{"compound": "intermetallic Tc3Pt", "space_group": "P63/mmc", "method": "r2SCAN", "cell volume per atom [Å^3/atom]": 14.3}